DFT results

Ti$_{5}$Co$_{6}$Cu (space group P$\bar{3}$m1) / r²SCAN / magnetic moment 0.27 μB/atom
Li$_{2}$Sr$_{3}$Sn$_{5}$ (space group Cmcm) / r²SCAN / magnetic moment 0.00 μB/atom
YNbSi (space group P4/nmm) / PBEsol (remark: the magnetic order is undecided) / magnetic moment 0.17 μB/atom
TaMn$_{3}$ (space group P3m1) / PBEsol / magnetic moment 0.00 μB/atom